When an O atom (neighbours Zn at 1.91 Å (which has 4 O), Zn at 1.93 Å (4 O), In at 2.12 Å (5 O); H at 2.28 Å; 2.28 Å from the defect) at interstitial H (charge 0; as H on metal; nearest metals Zn at 1.7 Å, In at 2.4 Å, Ga at 2.5 Å, Ga at 2.6 Å and In at 3.0 Å) in InGaZnO4 quenched into the amorphous state at 3 K ps⁻¹ is calculated with r²SCAN (remark: a learned potential made the glass; this form is never the stable one in HSE06), the integrated s spin density within the atom's PAW sphere is 0.005 electrons and the atomic p spin population (PAW sphere) is 0.166 electrons.